Computed values

PET-OMat-S+D3(BJ) (machine-learned potential) predicts that CdZnO2 (P3m1) (+0.75% biaxial strain in the (0001) plane) has an energy difference ΔE with respect to the unstrained lattice of 0.675 meV atom⁻¹ and an average in-plane stress (σ_xx + σ_yy)/2 (tensile > 0) of 0.999 GPa.

MACE-MPA-0 (machine-learned potential) predicts that the tantalum niobium nitride Ta3Nb5N8 (P3m1) (-2.4% biaxial strain in the (0001) plane, other dimensions held) has an energy difference ΔE with respect to the unstrained lattice of 39.05 meV atom⁻¹ and an average in-plane stress (σ_xx + σ_yy)/2 (tensile > 0) of -25.28 GPa.

EAM (force field) predicts that Ni3CuAl4 (P4/mmm) (+3% uniaxial strain along [001]) has an energy difference ΔE with respect to the unstrained lattice of -0.743 meV atom⁻¹ and a uniaxial normal stress (compression negative) of -0.801 GPa.

MACE-MPA-0 (machine-learned potential) gives Be10ZnCdO12 (P1) (+3% biaxial strain in the (010) plane, other dimensions held) an energy difference ΔE with respect to the unstrained lattice of 17.73 meV atom⁻¹ and an average in-plane stress (σ_xx + σ_yy)/2 (tensile > 0) of 10.84 GPa.